[PET-MAD-S 1.6+D3(BJ) (machine-learned potential)] Cl2Fr3H (P-3m1): single-crystal elastic constant C44 = 7.69 GPa, ν_VRH = 0.298, polycrystalline P-wave velocity = 2.047 km/s, transverse sound velocity v_t of the polycrystalline aggregate = 1.098 km/s, θ_D^el = 107.8 K
[r²SCAN] FePd7 (Fm-3m): single-crystal elastic constant C44 = 87.01 GPa, maximum atom-resolved spin moment = 3.635 μ_B, orbital magnetic moment of the most magnetic element = 0.065 μ_B, ν_VRH = 0.346, polycrystalline P-wave velocity = 4.882 km/s, transverse sound velocity v_t of the polycrystalline aggregate = 2.366 km/s
[HSE06] PtPd2Au (P4/mmm): single-crystal elastic constant C44 = 68.62 GPa
[SevenNet-0 (machine-learned potential)] Al6CoCu2Ru (P3m1): single-crystal elastic constant C44 = 33.52 GPa, ν_VRH = 0.366, polycrystalline P-wave velocity = 5.765 km/s, transverse sound velocity v_t of the polycrystalline aggregate = 2.650 km/s, θ_D^el = 362.7 K
[MACE-MPA-0 (machine-learned potential)] C2CoU2 (I4/mmm): single-crystal elastic constant C44 = 5.49 GPa, ν_VRH = 0.420
[MACE-MPA-0 (machine-learned potential)] Cr4Ru (I4/m): single-crystal elastic constant C44 = 106.2 GPa, ν_VRH = 0.285, polycrystalline P-wave velocity = 6.420 km/s, transverse sound velocity v_t of the polycrystalline aggregate = 3.519 km/s, θ_D^el = 507.7 K
[MACE-MPA-0 (machine-learned potential)] Al2CIr2Ni4 (P4/mmm): single-crystal elastic constant C44 = 93.63 GPa, ν_VRH = 0.332, polycrystalline P-wave velocity = 5.498 km/s, transverse sound velocity v_t of the polycrystalline aggregate = 2.761 km/s, θ_D^el = 404.7 K
[MACE-MPA-0+D3(BJ) (machine-learned potential)] Cd2Mg3Se6Zn (P3m1): single-crystal elastic constant C44 = 12.38 GPa, ν_VRH = 0.359, polycrystalline P-wave velocity = 3.967 km/s, transverse sound velocity v_t of the polycrystalline aggregate = 1.859 km/s, θ_D^el = 209.0 K
[PET-OMat-S (machine-learned potential)] Co3Ni2Si5 (P4/mmm): single-crystal elastic constant C44 = 58.34 GPa, ν_VRH = 0.426
[PET-OMat-S (machine-learned potential)] Ag2InSc3 (P4/mmm): single-crystal elastic constant C44 = 49.23 GPa, ν_VRH = 0.320, polycrystalline P-wave velocity = 4.318 km/s, transverse sound velocity v_t of the polycrystalline aggregate = 2.223 km/s, θ_D^el = 268.0 K
[PET-OMat-S (machine-learned potential)] CaMgRh2Si2 (P-3m1): single-crystal elastic constant C44 = 38.74 GPa, ν_VRH = 0.257, polycrystalline P-wave velocity = 5.441 km/s, transverse sound velocity v_t of the polycrystalline aggregate = 3.114 km/s, θ_D^el = 394.6 K
[MACE-MPA-0 (machine-learned potential)] CuNi2Sn4 (R-3m): single-crystal elastic constant C44 = 40.14 GPa, ν_VRH = 0.309, polycrystalline P-wave velocity = 4.005 km/s, transverse sound velocity v_t of the polycrystalline aggregate = 2.107 km/s, θ_D^el = 261.1 K
[SevenNet-0 (machine-learned potential)] V3HgN2 (P63/mmc): single-crystal elastic constant C44 = 20.08 GPa, ν_VRH = 0.444, polycrystalline P-wave velocity = 4.734 km/s, transverse sound velocity v_t of the polycrystalline aggregate = 1.506 km/s, θ_D^el = 225.0 K
[MACE-MPA-0 (machine-learned potential)] Co2Cu2Ti3 (I4/mmm): single-crystal elastic constant C44 = 88.95 GPa, ν_VRH = 0.332, polycrystalline P-wave velocity = 5.865 km/s, transverse sound velocity v_t of the polycrystalline aggregate = 2.941 km/s, θ_D^el = 410.3 K
[EAM (force field)] Co4Ni3Ag (P-4m2): single-crystal elastic constant C44 = 78.60 GPa, ν_VRH = 0.340, polycrystalline P-wave velocity = 4.904 km/s, transverse sound velocity v_t of the polycrystalline aggregate = 2.415 km/s, θ_D^el = 352.8 K
[SOGGA11] Ag3HfNaS4 (P-43m): single-crystal elastic constant C44 = 11.78 GPa, ν_VRH = 0.264, polycrystalline P-wave velocity = 3.243 km/s, transverse sound velocity v_t of the polycrystalline aggregate = 1.836 km/s, θ_D^el = 199.8 K
[PET-OMat-S (machine-learned potential)] ordered MgBe2Se1.5Te1.5 (P3m1): single-crystal elastic constant C44 = 19.28 GPa, ν_VRH = 0.285, polycrystalline P-wave velocity = 4.527 km/s, transverse sound velocity v_t of the polycrystalline aggregate = 2.483 km/s, θ_D^el = 288.5 K
[MACE-MPA-0 (machine-learned potential)] FeNiCu2 (I-4m2): single-crystal elastic constant C44 = 107.0 GPa, ν_VRH = 0.316, polycrystalline P-wave velocity = 5.555 km/s, transverse sound velocity v_t of the polycrystalline aggregate = 2.881 km/s, θ_D^el = 422.4 K
[PET-OMAD-S (machine-learned potential)] Ir2Si2Sr (I4/mmm): single-crystal elastic constant C44 = 87.59 GPa, ν_VRH = 0.201, polycrystalline P-wave velocity = 4.789 km/s, transverse sound velocity v_t of the polycrystalline aggregate = 2.928 km/s, θ_D^el = 370.9 K
[PET-OMat-S (machine-learned potential)] Ti4CrMoPt2 (P4/mmm): single-crystal elastic constant C44 = 56.63 GPa, ν_VRH = 0.350, polycrystalline P-wave velocity = 5.025 km/s, transverse sound velocity v_t of the polycrystalline aggregate = 2.415 km/s, θ_D^el = 325.6 K
[SevenNet-l3i5 (machine-learned potential)] Al4Co3Ni5 (P3m1): single-crystal elastic constant C44 = 43.93 GPa, ν_VRH = 0.391, polycrystalline P-wave velocity = 5.908 km/s, transverse sound velocity v_t of the polycrystalline aggregate = 2.499 km/s, θ_D^el = 371.6 K
[MACE-MPA-0 (machine-learned potential)] ordered SnSe0.6Te0.4 (R-3m): single-crystal elastic constant C44 = 33.91 GPa, ν_VRH = 0.294, polycrystalline P-wave velocity = 3.388 km/s, transverse sound velocity v_t of the polycrystalline aggregate = 1.830 km/s, θ_D^el = 196.7 K
[PET-OMAD-S (machine-learned potential)] AlBa4Mg3 (P4/mmm): single-crystal elastic constant C44 = 17.33 GPa, ν_VRH = 0.274, polycrystalline P-wave velocity = 2.961 km/s, transverse sound velocity v_t of the polycrystalline aggregate = 1.652 km/s, θ_D^el = 163.3 K
[PET-OMat-S (machine-learned potential)] As3In5N2 (R3m): single-crystal elastic constant C44 = 23.63 GPa, ν_VRH = 0.320, estimated Vickers hardness (empirical correlation) = 3.781 GPa, polycrystalline P-wave velocity = 4.044 km/s, transverse sound velocity v_t of the polycrystalline aggregate = 2.081 km/s, θ_D^el = 241.4 K
[SevenNet-0 (machine-learned potential)] AsNi5Zr (P4/mmm): single-crystal elastic constant C44 = 59.84 GPa, ν_VRH = 0.382, polycrystalline P-wave velocity = 5.369 km/s, transverse sound velocity v_t of the polycrystalline aggregate = 2.350 km/s, θ_D^el = 333.0 K
[r²SCAN] Ca4HgPb2 (R-3m): single-crystal elastic constant C44 = 24.78 GPa, ν_VRH = 0.212, polycrystalline P-wave velocity = 3.422 km/s, transverse sound velocity v_t of the polycrystalline aggregate = 2.068 km/s, θ_D^el = 214.2 K
[PET-MAD-S 1.6 (machine-learned potential)] GeNb2 (I4/mcm): single-crystal elastic constant C44 = 98.90 GPa, ν_VRH = 0.275, polycrystalline P-wave velocity = 5.724 km/s, transverse sound velocity v_t of the polycrystalline aggregate = 3.188 km/s, θ_D^el = 410.6 K
[GFN1-xTB (tight binding)] HgPb3Te4 (P4/mmm): single-crystal elastic constant C44 = 15.09 GPa, ν_VRH = 0.286, polycrystalline P-wave velocity = 3.953 km/s, transverse sound velocity v_t of the polycrystalline aggregate = 2.165 km/s, θ_D^el = 232.3 K
[PBEsol] Ce2S2Te (P-3m1): single-crystal elastic constant C44 = 38.99 GPa, maximum atom-resolved spin moment = 0.914 μ_B, ν_VRH = 0.293, polycrystalline P-wave velocity = 4.027 km/s, transverse sound velocity v_t of the polycrystalline aggregate = 2.179 km/s, θ_D^el = 240.9 K
[SevenNet-0 (machine-learned potential)] ordered TiTa0.5Nb0.5Co6 (P4/mmm): single-crystal elastic constant C44 = 92.49 GPa, ν_VRH = 0.367, polycrystalline P-wave velocity = 5.369 km/s, transverse sound velocity v_t of the polycrystalline aggregate = 2.460 km/s, θ_D^el = 362.1 K
[PET-OMat-S (machine-learned potential)] B2Fe3Sc (P6/mmm): single-crystal elastic constant C44 = 136.4 GPa, ν_VRH = 0.334, polycrystalline P-wave velocity = 7.050 km/s, transverse sound velocity v_t of the polycrystalline aggregate = 3.517 km/s, θ_D^el = 535.0 K
[SevenNet-l3i5 (machine-learned potential)] Sr2AuO2I (R-3m): single-crystal elastic constant C44 = 10.84 GPa, ν_VRH = 0.346, polycrystalline P-wave velocity = 3.408 km/s, transverse sound velocity v_t of the polycrystalline aggregate = 1.653 km/s, θ_D^el = 188.2 K